{"compound": "rutile SnO2", "space_group": "P42/mnm", "system": "F on O's site next to In on Sn's site, charge +1, spin 1/2, about Cs symmetry, nucleus: Sn with 6 O at 2.05 to 2.08 Å, 4.87 Å from the atom with the most spin, mean of 2 alike", "method": "PBEsol on HSE06 geometries", "remark": "the isotropic part lacks core polarization", "Fermi contact term of the ¹¹⁹Sn hyperfine interaction [MHz]": 21.0, "anisotropic part (A∥ − a)/2 of the ¹¹⁹Sn hyperfine interaction [MHz]": -0.35}